Computed values

Compound	Symmetry	Method	Remark	Result
HfSnGeO$_6$	P4$_2$nm	r2SCAN	-	volume 11.3 Å³/atom
TlPbTiTaS$_6$	P2$_1$/m	Meep, on r2SCAN with the gap of HSE06	-	wire-grid extinction ratio at 248 nm 43.0 dB; wire-grid transmittance at 248 nm 41 %
TiSeI	P2$_1$/c	r2SCAN+rVV10	the magnetic order is undecided	magnetic moment 0.33 μB/atom
NaBi$_3$S$_5$	C2/c	r2SCAN+rVV10	-	shear modulus 25 GPa; Young's modulus 62 GPa
La$_3$Cu$_2$GaO$_9$	P$\bar{3}$c1	r2SCAN+U	-	largest atomic moment 0.88 μB; magnetisation 0.00 T
LiCr(TeO$_3$)$_2$	P3	r2SCAN+U	-	lowest optical vibration at Γ 75 cm⁻¹
CoPt2	P-3m1	r2SCAN	-	bulk modulus 234 GPa
LuRuSi$_3$	I4mm	r2SCAN	-	magnetic moment 0.00 μB/atom